Simulation summary

H4GeNCl3 in R3, rhombohedral; vdW-DF2; lowest Γ-point phonon frequency excluding acoustic modes (imaginary reported as negative): 62.57 1/cm
MgTaSb in P4/nmm, tetragonal; hybrid DFT (HSE06); ΔEf: -0.3 eV per atom